DFT results

r²SCAN+rVV10 gives HgTeSe2 [P42/ncm] a magnetic moment of 0.00 μB/atom.

DFT-r2SCAN gives HfFeAl5 [P4/mmm] a magnetic moment of 0.00 μB/atom.

r²SCAN+U predicts that Ni9O10 [P-1] has a magnetic moment of 0.00 μB/atom.

r²SCAN+rVV10 predicts that downeyite (selenium(IV) oxide) has a magnetic moment of 0.00 μB/atom.

DFT-r2SCAN predicts that TiMo4 [I4/m] has a magnetic moment of 0.00 μB/atom.

DFT-r2SCAN gives SrCa3O4 [Pm-3m] a magnetic moment of 0.00 μB/atom.

DFT-r2SCAN predicts that Tb2Co3Ge5 [Ibam] (remark: 4f moments left out) has a magnetic moment of 0.09 μB/atom.

DFT-r2SCAN gives rubidium monogermanide (RbGe) [I41/acd] a magnetic moment of 0.00 μB/atom.

DFT-r2SCAN gives Sr2CaLa2Zr3O12 [P1] a magnetic moment of 0.00 μB/atom.

DFT-r2SCAN predicts that NbSi [Pnma] has a magnetic moment of 0.00 μB/atom.

DFT-r2SCAN predicts that CuGaSeS [Cc] has a magnetic moment of 0.00 μB/atom.

DFT-r2SCAN gives PtAu7 [Fm-3m] a magnetic moment of 0.00 μB/atom.

r²SCAN0 gives Cs2LiGa3F12 [R-3m] a magnetic moment of 0.00 μB/atom.

r²SCAN+rVV10 gives Sr6Sb3O [Cmc21] (remark: the magnetic order is undecided) a magnetic moment of 0.07 μB/atom.

DFT-r2SCAN gives Nd2BiO2 [I4/mmm] (remark: 4f moments left out) a magnetic moment of 0.00 μB/atom.

r²SCAN+U predicts that Sr2LaFe2O7 [I4/mmm] (remark: the magnetic order is undecided) has a magnetic moment of 0.75 μB/atom.

r²SCANh gives Hg2SnGeP4 [I-4] a magnetic moment of 0.00 μB/atom.

DFT-r2SCAN gives Ca6ThO8 [Fm-3m] a magnetic moment of 0.00 μB/atom.

DFT-HSE06 gives KYW (KYW2O8) [C2/m] a magnetic moment of 0.00 μB/atom.

DFT-r2SCAN predicts that thallium tetrafluoroaluminate (TlAlF4) [C2/c] has a magnetic moment of 0.00 μB/atom.

DFT-r2SCAN gives CaAu2In [P63/mmc] a magnetic moment of 0.00 μB/atom.

DFT-r2SCAN predicts that Ca6RuO8 [Fm-3m] has a magnetic moment of 0.00 μB/atom.

r²SCAN+rVV10 predicts that Sr2Y3Te6 [C2/m] has a magnetic moment of 0.00 μB/atom.

r²SCAN+rVV10 predicts that RbMg4As2P [P4/mmm] has a magnetic moment of 0.00 μB/atom.